{"formula": "OH-terminated α-cristobalite SiO2(101) with 4.9 single Si-OH groups per nm²", "case": "band of the Si-O stretch of OH bonded to Si (mixed with the motion of the slab's own bonds; 2 modes per cell) at the reacting site before the step O-HfI3* + NH3 → O-HfI2(NH2)* + HI (earlier: HfI4 binds at O-H and loses I as HI), cell area 1.6 nm²", "xc": "r2SCAN+rVV10", "average bond length for the stretching mode [Å]": 1.616, "Cartesian spring constant between the bonded atoms along the internuclear axis [eV/Å²]": 28.4, "fraction of the band's vibrational character from the assigned motion [%]": 77}
{"formula": "one cobalt adatom on a 1×1 commensurate silver overlayer two atomic layers thick on Mo(110)", "xc": "transition-state theory on PBEsol with r2SCAN+rVV10's prefactor", "remark": "not checked against measurements; the added element's arrangement is assumed; the prefactor is assumed, and may be tenfold off", "exchange rate per path with a surface atom at 25 °C [s⁻¹]": 0.061, "exchange rate per path with a surface atom at 100 °C [s⁻¹]": 35, "exchange rate per path with a surface atom at 250 °C [s⁻¹]": 49000, "exchange rate per path with a surface atom at 400 °C [s⁻¹]": 2.7e+06}
{"formula": "CH3CHNCH3 on the Ni/Si-terminated NiSi(010) surface (b < a < c setting)", "xc": "r2SCAN+rVV10//rev-vdW-DF2", "remark": "the same calculation in rev-vdW-DF2 missed its lab check", "adsorption energy, with more negative values meaning stronger binding [eV]": -2.61, "formation energy referenced to gas-phase CH4, NH3 and H2 [eV]": 1.30}
{"formula": "CuAu-I ordered InGaAs2", "sg": "P-4m2", "case": "Fe on Ga's site, net spin 5 μB at charge 0 and 4 μB at charge -1", "xc": "HISS", "remark": "a lower electronic state was found; a real capture probably passes through an excited state; from an extrapolated curve; such barriers missed their lab check, and real ones can be far lower", "classical electron trapping barrier from configuration-coordinate potential energy curves, defect charge 0 before capture [eV]": 1.59}
{"formula": "low-density a-InGaZnO4 (ρ = 5.24 g/cm³)", "case": "O atom (bonded to 1 In, 1 Ga and 1 Zn; 3.94 Å from the defect) at interstitial H (charge +1; as a hydroxyl; nearest metals Zn at 2.5 Å, Zn at 2.6 Å, Ga at 3.3 Å, Zn at 3.4 Å and In at 3.4 Å)", "xc": "r2SCAN", "remark": "such values missed their lab check; a learned potential made the glass; includes a lasting rearrangement of the glass", "C_Q(¹⁷O) [MHz]": 4.78, "η_Q": 0.62}
{"formula": "In2O3 in the amorphous state", "case": "O atom (bonded to 4 In at 2.15 to 2.32 Å), defect-free, melt-quenched sample 7", "xc": "r2SCAN with semicore states", "remark": "such values missed their lab check; a learned potential made the glass", "C_Q(¹⁷O) [MHz]": -1.58}
{"formula": "GaAs", "case": "Mo(Ga), charge -1, atom: As with 1 Mo at 2.44 Å and 3 Ga at 2.45 Å, 2.4 Å from the defect", "xc": "r2SCAN", "As Bader charge q (ground state) [e]": -0.67, "Δq_Bader(As) relative to the pristine bulk [e]": 0.00}
{"formula": "intact Ge–Si bond near the interface between SiO2 and Ge(001)", "case": "0.2 Å into the amorphous SiO2 from interface 2, at a site bonded to 2 Ge + 1 O + 1 Si, Fermi level at the VBM of Ge", "xc": "r2SCAN", "remark": "one site in one model; includes a wider rearrangement of the stack; the defect moves or rebonds away from this site; not converged with the cell's size; not checked against measurements", "formation energy for charge +2 with the neutral as-built site as zero [eV]": 0.57}
{"formula": "In adatom on Ta(110)", "xc": "PBEsol", "remark": "the same calculation in r2SCAN+rVV10 missed its lab check on metal adatoms", "E_ad, free-atom reference (negative for exothermic adsorption) [eV]": -3.138}
{"formula": "monoclinic HfO2", "sg": "P2_1/c, monoclinic", "case": "Sn(Hf)–S(O) pair, charge +1, spin 1/2, on the O site with 3 Hf at a mean 2.08 Å, about C1 symmetry, nucleus: Sn with 5 O at 2.01 to 2.22 Å and 1 S at 2.33 Å, part of the defect, 2.33 Å from the atom with the most spin", "xc": "HSE06", "remark": "this charge is never the stable one; the isotropic part lacks core polarization", "isotropic ¹¹⁹Sn hyperfine coupling constant A_iso [MHz]": 21.0, "anisotropic ¹¹⁹Sn hyperfine coupling constant b (A∥ = a + 2b) [MHz]": -11.2}
{"formula": "a-InZnO (In:Zn = 1:1)", "case": "O atom (bonded to 3 In and 1 Zn; 3.00 Å from the defect) at an O vacancy (charge 0; the missing O was bonded to 3 In; nearest metals In at 2.0 Å, In at 2.3 Å, In at 2.6 Å, Zn at 3.2 Å and Zn at 3.3 Å)", "xc": "LAK on r2SCAN geometries", "remark": "such values missed their lab check; a learned potential made the glass; it may ionize in a larger cell", "C_Q(¹⁷O) [MHz]": -2.49}
{"formula": "Si", "case": "Si(i)–Sb(Si) pair, lowest-energy configuration for each charge state", "xc": "DD-r2SCAN", "lowest eigenvalue of the elastic dipole tensor in charge state 0 (positive for lattice expansion) [eV]": 6.3, "second-largest principal component of the elastic dipole tensor for charge state 0 (positive if the defect expands the lattice) [eV]": 9.0, "highest principal component of the elastic dipole tensor, P_max (charge state 0, positive for expansion of the host) [eV]": 30.0}
{"formula": "an N vacancy near the interface of Si3N4 on Si(111)", "case": "2.4 Å into the amorphous Si3N4 from interface 1, at a site bonded to 3 Si", "xc": "HSE06", "remark": "one site in one model; one charge is only metastable; this method missed its lab check", "thermodynamic charge-state transition energy (+1/0) from the top of the silicon valence band [eV]": 2.64, "thermodynamic transition level (+1/0), energy below the conduction band minimum of Si [eV]": -1.52, "(+1/0) charge transition level above the a-Si3N4 VBM [eV]": 4.13, "conduction band minimum of amorphous Si3N4 minus the (+1/0) charge transition level [eV]": 0.32}
{"formula": "4H-SiC", "sg": "P63mc", "case": "C on Si's site next to S on C's site, 4H polytype, charge +1, spin 1/2, on the hexagonal site of C and the quasi-cubic site of Si, about Cs symmetry", "xc": "HSE06", "total carbon spin population [electrons]": 0.71, "total sulfur spin population [electrons]": 0.04, "total silicon spin population [electrons]": 0.25}
{"formula": "HF2⁻-induced rupture of the Si–Si bond in the model silicon cluster SiH3-SiH3 in water", "case": "1 M etchant plus 2 more explicit water molecules, associative channel, second alternative to the lowest channel identified", "xc": "r2SCAN-D4/SMD//B3LYP-D4", "remark": "this method missed its lab check", "overall free-energy barrier ΔG‡ (25 °C, largest climb from the reactants or any earlier minimum) [kJ/mol]": 104.2}
{"formula": "CH3C* on Al-terminated D0₂₃ (tI16) ZrAl3(110)", "xc": "RPBE//rev-vdW-DF2", "remark": "the same calculation in rev-vdW-DF2 missed its lab check", "reaction energy of formation from gaseous CH4 and gaseous H2 [eV]": 2.58}
{"formula": "silicon-rich hydrogenated amorphous silicon nitride (SiN:H) with 13% H (modelled as Si52N56H16)", "case": "reaction Si-H + NH3 → Si-NH2 + H2 of one molecule with one Si-H bond, at one 1.49 Å bond picked for a low transition state, with the attacked Si bonded to 2 H and 2 N, and the leaving H to 1 Si", "xc": "transition-state theory on r2SCAN+rVV10", "remark": "not checked against measurements; the glass is a bond-switching model; other bonds change too; no tunnelling or back reaction", "log10 of the frequency factor in s⁻¹ at 900 °C, zero-point term included": 12.2}
{"formula": "reaction Ni(CH2CHCH2)(Cp)* → Ni(CH2CHCH2)* + (Cp)* on Ni-terminated δ-Ni2Si(100) (axes b < a < c) precovered with 5.7 CH3 per nm²", "case": "surface cell area 1.05 nm²", "xc": "r2SCAN+rVV10//rev-vdW-DF2", "remark": "the same calculation in rev-vdW-DF2 missed its lab check on clean surfaces' barriers; the layer rearranges into a higher form than its reference, and a lower one may exist; no saddle, and the path may rise further", "ΔE_max of the proposed path vs. adsorbed reactant [eV]": 0.87}
{"formula": "free-standing (011) slab of polar orthorhombic (Pca21) Hf0.5Zr0.5O2 with 8 cation layers", "case": "c as the polar axis, Hf layers alternating with Zr layers, 37 Å² surface cell with 4 H2O added to each side and 1 H⁺ removed from the positive side and placed on the negative side", "xc": "r2SCAN on r2SCAN+rVV10 geometries", "remark": "not checked against measurements; some molecules are loosely bound and turn easily; sensitive to the arrangement of H", "vacuum level step across the film (positive-polarization side minus negative-polarization side) [eV]": 0.18}
{"formula": "zinc-blende CdTe", "sg": "F-43m", "case": "Zr on Cd's site, charge +2, atom: Te with 1 Zr at 2.78 Å and 3 Cd at 2.98 Å, 2.8 Å from the defect", "xc": "HSE06 ΔSCF on r2SCAN geometries", "remark": "such values missed their lab check, which had only other elements", "binding-energy shift of the Te 3d photoemission peak from its position in the defect-free material [eV]": 0.83}
{"formula": "Ga2O3 in the amorphous state", "case": "Ga atom (bonded to 5 O; 3.25 Å from the defect) at interstitial H (charge +1; as a hydroxyl; nearest metals Ga at 2.5 Å, Ga at 2.5 Å, Ga at 2.8 Å, Ga at 2.9 Å and Ga at 3.2 Å)", "xc": "r2SCAN", "remark": "not checked against measurements; a learned potential made the glass; includes a lasting rearrangement of the glass; without the cell's charged background, about 0.2 eV higher per unit of positive charge; with the core hole its sign may differ", "Ga 1s binding energy shift in the initial-state approximation, relative to the Ga mean in the pristine film [eV]": 0.16, "initial-state gallium 1s core-electron binding energy minus that of the same atom without the defect [eV]": 0.00}
{"formula": "alpha-Al2O3", "sg": "R-3c", "case": "La on Al's site next to Zr on Al's site, charge -1, spin 1, about C1 symmetry, nucleus: O with 2 Al at 1.72 to 1.80 Å, 1 Zr at 2.13 Å and 1 La at 2.16 Å, 2.13 Å from the atom with the most spin", "xc": "HSE06", "¹⁷O isotropic hyperfine coupling constant [MHz]": 2.86, "¹⁷O anisotropic HFCC A_aniso (A∥ = A_iso + 2A_aniso) [MHz]": 1.27, "eQV_zz/h at the ¹⁷O nucleus [MHz]": 3.12, "quadrupolar asymmetry parameter η_Q": 0.82, "atomic spin population (Voronoi partitioning) [electrons]": 0.079, "l = 0 projected spin population in the atom's PAW sphere [electrons]": -0.001}
{"formula": "V_Al near the Al2O3/Al0.25Ga0.75N(0001) interface", "case": "6.0 Å into Al0.25Ga0.75N from interface 1, Ga-polarity (0001) face of Al0.25Ga0.75N touching Al2O3, 4 bonds to N", "xc": "HSE06", "remark": "one site in one model; this method missed its lab check", "defect level above the Al0.25Ga0.75N VBM for a change of charge from -1 to -2 with atoms frozen in the initial-state geometry [eV]": 2.67, "relaxation energy after the vertical transition from charge -1 to -2 [eV]": 0.63, "defect level above the Al0.25Ga0.75N VBM for a change of charge from -2 to -1 with atoms frozen in the initial-state geometry [eV]": 1.47, "relaxation energy after the vertical transition from charge -2 to -1 [eV]": 0.57, "1D configuration coordinate offset ΔQ, charge states -1/-2 [amu^½ Å]": 1.8}
{"formula": "AlN", "case": "Zr(Al)–Si(Al) pair, charge +1, spin 1/2, about C1 symmetry, nucleus: Al with 4 N at 1.87 to 1.92 Å, 2.99 Å from the atom with the most spin", "xc": "DD-PBE0 on HSE06 geometries", "e²qQ/h of ²⁷Al [MHz]": -3.91, "atomic spin population (Voronoi partitioning) [electrons]": 0.013}
{"formula": "organosilicate glass (SiCOH) with CH2 as a quarter of its bridges (modelled as Si32C16O48H32)", "case": "reaction Si-C + CH3OH → Si-OCH3 + H-C of one molecule with one Si-C bond, at one 1.84 Å bond picked for a low product, with the attacked Si bonded to 3 O and 1 C, and the leaving C to 2 H and 2 Si at angles of 106°, 111° and 117° to the bond, with the molecule beside it, before it reacts", "xc": "r2SCAN+rVV10", "remark": "the glass is a bond-switching model", "interatomic distance from the attacked Si center to the leaving-group C [Å]": 1.84, "distance from the molecule-derived O to the attacked Si site [Å]": 3.68, "d(O_molecule–H_transferred) [Å]": 0.97, "leaving C–transferred H separation [Å]": 3.70}
{"formula": "WN", "sg": "Pm-3m, cubic", "case": "diffusion of interstitial O, ground state O on a N site with the N atom pushed out, 1 bar each of H2O and H2, dilute limit, no compound formation", "xc": "PBEsol + harmonic transition-state theory on rescaled r2SCAN geometries and vibrations", "remark": "not checked against measurements; the lowest interstitial has a host atom off its site, which may take a high barrier to reach; in the undisturbed crystal it would dissolve less, bind to vacancies much more strongly and perhaps move faster; one hop wasn't confirmed by a DFT saddle, so a barrier may be higher; a lower path may have been missed; reaching this path from the most stable site may cost more", "log10 permeability in atoms/(m·s) at 100 °C": -61.7, "log10 permeability in atoms/(m·s) at 400 °C": -25.2, "log10 permeability in atoms/(m·s) at 800 °C": -8.1}
{"formula": "Cu diffusion along the symmetrical [1-10] tilt boundary (Σ = 3, (111) boundary plane) in face-centred cubic Rh", "xc": "RPBE", "remark": "the same calculation in r2SCAN missed its lab check", "Arrhenius activation energy for diffusion along [1-10], including any point-defect formation term [eV]": 2.90, "Arrhenius activation energy for diffusion along [11-2], including any point-defect formation term [eV]": 2.90, "activation energy difference relative to bulk diffusion, along the easiest direction [eV]": -0.32, "difference between grain-boundary and bulk activation energies plus segregation energy (lowest-barrier direction) [eV]": -0.41}
{"formula": "bare ZnS(110) of the F4̄3m zinc-blende polymorph", "case": "etch step *ZnCl + HCl(g) → *ZnCl-Cl + H (on 1 S) (HCl splitting its H-Cl bond; once the site has reacted with 1 HCl), 1.22 nm² surface cell", "xc": "ωB97M-V//r2SCAN+rVV10", "remark": "not checked against measurements; other bonds change too", "overall reaction energy of the same dissociative step from non-interacting reactants to the most stable final state found (which may not be bonded as written) [eV]": -0.47}
{"formula": "inward diffusion of B at the W(110) surface", "case": "1.8 B atoms/nm², from its most stable site up to 2.15 Å deep to that 2.15 to 4.3 Å deep", "xc": "RPBE on rescaled rev-vdW-DF2 geometries", "remark": "not checked against measurements", "E_a (overall, without ZPE) [eV]": 2.57}
{"formula": "amorphous In-Ga-Zn oxide (In:Ga:Zn = 5:1:3)", "case": "O atom (bonded to 1 In and 3 Zn; 3.36 Å from the defect) at interstitial H (charge -1; as H on metal; nearest metals Zn at 1.7 Å, Zn at 1.9 Å, In at 2.3 Å, Ga at 2.4 Å and Zn at 3.1 Å)", "xc": "HSE06 on r2SCAN geometries", "remark": "such values missed their lab check; a learned potential made the glass; usually not the lowest form at this charge", "C_Q(¹⁷O) [MHz]": 3.90}
{"formula": "Si2N2O", "sg": "Cmc2_1, orthorhombic", "case": "B(Si), spin state with total moment 1 μB for defect charge 0 and 0 μB for defect charge -1", "xc": "r2SCAN", "mass-weighted lattice relaxation ΔQ between the 0 and -1 charge states [amu^½ Å]": 0.84, "maximum atomic displacement between charge states 0 and -1 [Å]": 0.07}
{"formula": "Nb/1H-MoSe2 monolayer with one upper-face Se monovacancy (one Nb atom, no substrate)", "xc": "rev-vdW-DF2 on r2SCAN+rVV10 geometries", "remark": "the same calculation in r2SCAN+rVV10 missed its lab check; the highest hop lies on one face, not in the crossing", "energy at the penetration transition state, referenced to the free atom [eV]": -2.04, "energy of the penetration transition state referenced to the adatom on the pristine sheet [eV]": 0.43}